First-principles data

According to HSE06 on r2SCAN geometries, an O atom (bonded to 1 In and 2 Ga; 2.88 Å from the defect) at an O vacancy holding one H (charge -1; as H on metal; the missing O was bonded to 2 In and 1 Ga; nearest metals Ga at 1.7 Å, In at 1.8 Å, In at 2.2 Å, Ga at 3.3 Å and Zn at 3.5 Å) in InGaZnO₄ quenched into the amorphous state at 3 K ps⁻¹ (remark: such values missed their lab check; a learned potential made the glass; it may ionize in a larger cell; metals trap two of the electrons, and in HSE06 such forms are almost never as stable as charge +1) has a nuclear quadrupole coupling constant C_Q of ¹⁷O of 4.74 MHz.